Computed values

TlLi3I4 [Cmmm]
functional: DFT (LDA)
atomic volume: 28.6 Å³/atom

GaNiO3 [P6_3/mmc], under biaxial strain of -1% in the (11-20) plane
functional: DFT (PBEsol)
atomic volume: 9.8 Å³/atom

stannite SnHgCu2Te4, under biaxial strain of +0.75% in the (001) plane
functional: PET-MAD-S 1.6 (machine-learned potential)
energy difference ΔE with respect to the unstrained lattice: 0.500 meV atom⁻¹
half-trace of the in-plane stress tensor (compression negative): 0.359 GPa

Pt4W [I4/m]
functional: DFT (r2SCAN)
density: 21.04 g/cm3
average nearest-neighbor distance ⟨dNN⟩: 2.739 angstrom
unit-cell parameter a: 6.246 angstrom
c-axis lattice parameter: 3.901 angstrom
average distance from Pt to its 12 nearest neighbors: 2.786 angstrom

CaLi2 [Fd-3m]
functional: DFT (PBEsol)
density of states N(E) averaged over approximately EF ± 0.2 eV: 0.811 states/eV per atom
intraband plasma frequency ωp (isotropic average): 5.214 eV
ρ0λ averaged over transport directions: 11.05 10⁻¹⁶ Ω m²

Ni3Cu3Pt2 [Fmmm]
functional: PBEsol+SOC
net magnetic moment μ: 0.14 μ_B/atom

SnPdPtMg [Pmmm]
functional: DFT (PBEsol)
remark: without LO-TO splitting
top zone-centre optical mode: 262 cm^-1

HfRb2BrI5 [I4mm]
functional: rev-vdW-DF2
remark: doubtful: it includes the strain energy of another functional's geometry
E_form: -1.59 eV/atom